Calculated properties

DFT-r2SCAN predicts that SrSi7N10 (Pc) (absolute temperature 300 K) has a wavenumber below which vibrational modes carry 50% of the heat current of 266 cm⁻¹ and a wavenumber below which vibrational modes carry 90% of the heat current of 550 cm⁻¹. r2SCAN+U gives FeTaO4 (P2/c) (absolute temperature 300 K) an a-axis phonon thermal conductivity κph of 10 W m⁻¹ K⁻¹, a lattice thermal conductivity along [010] of 6.7 W m⁻¹ K⁻¹ and a LTC along the c-axis of 11 W m⁻¹ K⁻¹. DFT-r2SCAN gives Ru7IrO16 (Immm) a mean phonon frequency of 416 cm⁻¹, a Debye temperature from the first moment of the phonon density of states of 797 K, a largest phonon band gap of 45 cm⁻¹, an E_ZPE of 77.3 meV/atom and a specific heat cv at 298 K of 0.368 J g⁻¹ K⁻¹. DFT-r2SCAN predicts that Ca11Al14O32 (C2) has a maximum polar-mode LO frequency ωLO of 987 cm⁻¹. DFT-r2SCAN predicts that orthorhombic perovskite SrNbO3 has a Drude plasma energy of 4.7 eV, a vF,rms of 0.66 ×10⁶ m/s, a density of states at the Fermi level for both spins of 0.25 per eV per atom, an EPC constant λ of 0.23, an electron-phonon coupling parameter for transport of 0.27 and a phonon energy ħω where cumulative λtr(ω) reaches λtr/2 of 43 meV. DFT-r2SCAN predicts that Al4SnO7 (Pmn2_1) (absolute temperature 300 K) has a wavenumber below which vibrational modes carry 50% of the heat current of 51 cm⁻¹ and a wavenumber below which vibrational modes carry 90% of the heat current of 282 cm⁻¹. r2SCAN with spin–orbit coupling gives AsS2 (P-1) a carrier concentration n = p in the undoped material at 900 K of 1e+16 cm^-3. DFT-r2SCAN gives trirutile-type MgTa2O6 (remark: without LO-TO splitting) a highest phonon wavenumber at q = 0 (without LO–TO splitting) of 891 cm⁻¹. r2SCAN+rVV10 and r2SCAN gives La3Au3Bi4 (I-43d) a centre of the most intense infrared absorption band of 112 cm⁻¹, an IR intensity of the most intense mode of 690 km/mol, a ΣI_IR of 921 km/mol and a maximum polar-mode LO frequency ωLO of 134 cm⁻¹. DFT-r2SCAN gives TmPdSn (P-62m) an rms atomic displacement of thulium per Cartesian direction at 0 K of 0.035 Å, an rms atomic displacement of palladium per Cartesian direction at 0 K of 0.039 Å and an rms atomic displacement of tin per Cartesian direction at 0 K of 0.036 Å. DFT-r2SCAN gives Sc4AsP3 (Cmmm) a superconducting transition temperature for μ* = 0.10 of 0.00 K and a superconducting transition temperature for μ* = 0.16 of 0.00 K. r2SCAN with spin–orbit coupling predicts that electrons in BeGeSb2 (I-42d) (remark: The undoped crystal's own electrons and holes change the coefficient by 10 μV/K or more up to 10¹⁹ per cm³ at 300 K, up to 10¹⁹ at 600 K and up to 10²⁰ at 900 K, and the second set's often at heavier doping and lower temperature too. Those values, of which some even have their sign reversed, hang on the gap, and on giving electrons and holes the same relaxation time. r2SCAN usually makes a gap too narrow. HSE06 gives these bands a gap of 0.36 eV) has a S at carrier concentration 1e+18 cm⁻³ and T = 300 K of -6 μV K⁻¹, a S at carrier concentration 1e+19 cm⁻³ and T = 300 K of -142 μV K⁻¹, a S at carrier concentration 1e+20 cm⁻³ and T = 300 K of -71 μV K⁻¹ and a S at carrier concentration 1e+21 cm⁻³ and T = 300 K of -36 μV K⁻¹.